1. ordered In0.5Ga1.5O3 (space group Cm, No. 8), uniaxial strain ∥ [010]: +0.75%: DFT-PBE total energy per atom referenced to zero strain 0.408 meV/atom, uniaxial stress (tension positive) 1.651 GPa
2. Cs4SnS4 (space group P-43m, No. 215), biaxially strained by +3.6% in the (001) plane: DFT-PBEsol total energy per atom referenced to zero strain 6.921 meV/atom, average in-plane stress (σ_xx + σ_yy)/2 (tensile > 0) 0.766 GPa
3. Bi5SbSe4Te5 (space group Cm), -2.4% biaxial strain in the (001) plane: GFN1-xTB (tight binding) total energy per atom referenced to zero strain 6.610 meV/atom, average in-plane stress (σ_xx + σ_yy)/2 (tensile > 0) -1.608 GPa
4. InGaAs2 (space group P3m1), +1.6% biaxial strain in the (0001) plane: MACE-MPA-0 (machine-learned potential) total energy per atom referenced to zero strain 4.680 meV/atom, average in-plane stress (σ_xx + σ_yy)/2 (tensile > 0) 1.702 GPa
5. rock-salt SnSe (space group Fm-3m), -1.2% biaxial strain in the (110) plane: DFT (LDA) total energy per atom referenced to zero strain 3.102 meV/atom, average in-plane stress (σ_xx + σ_yy)/2 (tensile > 0) -1.417 GPa
6. ThTc2Si2 (space group I4/mmm, No. 139), biaxially strained by +0.8% in the (001) plane: r2SCAN+SOC (remark: doubtful) total energy per atom referenced to zero strain 0.516 meV/atom
7. rock-salt AlN, (111) in-plane biaxial strain of +1.6%, no out-of-plane cell relaxation: PBE+D2 total energy per atom referenced to zero strain 8.921 meV/atom, average in-plane stress (σ_xx + σ_yy)/2 (tensile > 0) 10.55 GPa
8. SrCuSb (space group P63/mmc, No. 194), uniaxial strain ∥ [0001]: +1%: DFT-PBE total energy per atom referenced to zero strain 0.447 meV/atom, uniaxial stress (tension positive) 0.535 GPa
9. MnFePtPd (space group Cmmm, No. 65), biaxially strained by +1% in the (001) plane: SevenNet-0 (machine-learned potential) (remark: doubtful: it relaxed to a cell whose proportions differ from the given one's by over 8%) total energy per atom referenced to zero strain 3.778 meV/atom, average in-plane stress (σ_xx + σ_yy)/2 (tensile > 0) 4.420 GPa
10. ordered GaTe0.25Se0.5S0.25 (space group P3m1, No. 156), biaxially strained by -1.5% in the (0001) plane: PET-MAD-S 1.6+D3(BJ) (machine-learned potential) total energy per atom referenced to zero strain 4.308 meV/atom, average in-plane stress (σ_xx + σ_yy)/2 (tensile > 0) -1.837 GPa
11. ordered CuIn0.5Al0.5O2 (space group Imm2, No. 44), (100) in-plane biaxial strain of -3%, no out-of-plane cell relaxation: DFT-PBEsol (remark: doubtful) total energy per atom referenced to zero strain 32.95 meV/atom
12. Co2GeS2Se (space group P21, No. 4), biaxially strained by -2.4% in the (010) plane: DFT-PBEsol (remark: doubtful) total energy per atom referenced to zero strain 20.90 meV/atom
13. rutile SnO2 (space group P42/mnm, No. 136), biaxially strained by +3% in the (001) plane: DFT-PBE total energy per atom referenced to zero strain 16.42 meV/atom, average in-plane stress (σ_xx + σ_yy)/2 (tensile > 0) 6.773 GPa
14. Si6GeC5 (space group P31m, No. 157), (0001) in-plane biaxial strain of +2%, no out-of-plane cell relaxation: DFT-PBE (remark: doubtful) total energy per atom referenced to zero strain 12.57 meV/atom
15. bromellite (BeO), biaxially strained by +2.4% in the (10-10) plane: DFT-r2SCAN total energy per atom referenced to zero strain 11.49 meV/atom, average in-plane stress (σ_xx + σ_yy)/2 (tensile > 0) 11.28 GPa
16. Gd2O2Se (space group P-3m1, No. 164), uniaxial strain ∥ [0001]: -1.2%: MACE-MPA-0 (machine-learned potential) total energy per atom referenced to zero strain 1.131 meV/atom, uniaxial stress (tension positive) -1.655 GPa
17. KNaTiO3 (space group C2/c, No. 15), uniaxial strain ∥ [010]: -3%: PET-OMAD-S (machine-learned potential) total energy per atom referenced to zero strain 3.563 meV/atom, uniaxial stress (tension positive) -2.748 GPa
18. ordered Hf0.5Ti0.5N (space group P4/mmm, No. 123), biaxially strained by +1.5% in the (001) plane: PET-OMat-S (machine-learned potential) total energy per atom referenced to zero strain 8.512 meV/atom, average in-plane stress (σ_xx + σ_yy)/2 (tensile > 0) 8.168 GPa
19. ScHf3Al12 (space group P4mm, No. 99), uniaxial strain ∥ [001]: -1%: SevenNet-l3i5 (machine-learned potential) total energy per atom referenced to zero strain 0.539 meV/atom, uniaxial stress (tension positive) -0.972 GPa
20. SrMgS2 (space group R-3m), +2% uniaxial strain along [11-20], other dimensions held: PET-MAD-S 1.6 (machine-learned potential) total energy per atom referenced to zero strain 2.731 meV/atom, uniaxial stress (tension positive) 1.945 GPa
21. ordered GaP0.5As0.5 (space group Cm, No. 8), uniaxial strain ∥ [100]: +3%: DFT-PBEsol total energy per atom referenced to zero strain 6.784 meV/atom, uniaxial stress (tension positive) 3.538 GPa
22. AuInO2 (space group P63/mmc, No. 194), uniaxially strained by +2.4% along [11-20], zero transverse strain: DFT-PBEsol total energy per atom referenced to zero strain 4.128 meV/atom, uniaxial stress (tension positive) 3.848 GPa
23. Ta3CN2 (space group Amm2, No. 38), biaxially strained by +1.5% in the (010) plane: PET-OMAD-S (machine-learned potential) total energy per atom referenced to zero strain 8.703 meV/atom, average in-plane stress (σ_xx + σ_yy)/2 (tensile > 0) 8.047 GPa
24. K2BiSbO6 (space group R3, No. 146), biaxially strained by -4.5% in the (10-10) plane: MACE-MPA-0 (machine-learned potential) total energy per atom referenced to zero strain 23.18 meV/atom, average in-plane stress (σ_xx + σ_yy)/2 (tensile > 0) -5.080 GPa
25. ordered CdSe0.4Te0.6 (space group R3m, No. 160), under +2.25% shear between [1-100] and [11-20]: bond-order (force field) total energy per atom referenced to zero strain 0.874 meV/atom, τ 0.399 GPa
26. Ru4RhCoAl6 (space group P4mm, No. 99), biaxially strained by +0.75% in the (001) plane: PET-OMat-S (machine-learned potential) total energy per atom referenced to zero strain 1.490 meV/atom, average in-plane stress (σ_xx + σ_yy)/2 (tensile > 0) 2.388 GPa
27. ordered W0.75Mo0.25O3 (space group Amm2, No. 38), uniaxial strain ∥ [100]: -2%: DFT-PBEsol total energy per atom referenced to zero strain 3.908 meV/atom, uniaxial stress (tension positive) -4.356 GPa
28. alpha-MgCl2, biaxially strained by +2% in the (0001) plane: PET-OMat-S+D3(BJ) (machine-learned potential) total energy per atom referenced to zero strain 4.457 meV/atom, average in-plane stress (σ_xx + σ_yy)/2 (tensile > 0) 1.578 GPa
29. ZrTi3O8 (space group P-4m2), -3.6% biaxial strain in the (110) plane: rigid-ion Morse (force field) total energy per atom referenced to zero strain 28.77 meV/atom, average in-plane stress (σ_xx + σ_yy)/2 (tensile > 0) -10.79 GPa
30. sinoite (Si2N2O), biaxially strained by +2% in the (001) plane: DFT (LDA) total energy per atom referenced to zero strain 10.48 meV/atom, average in-plane stress (σ_xx + σ_yy)/2 (tensile > 0) 7.214 GPa
31. BaSrTi2O6 (space group Fm-3m), -3% biaxial strain in the (001) plane: rigid-ion Morse (force field) total energy per atom referenced to zero strain 17.84 meV/atom, average in-plane stress (σ_xx + σ_yy)/2 (tensile > 0) -8.027 GPa
32. cubic Rb3Bi (space group Fm-3m, No. 225), uniaxial strain ∥ [111]: -0.75%: DFT (LDA) total energy per atom referenced to zero strain 0.221 meV/atom, uniaxial stress (tension positive) -0.223 GPa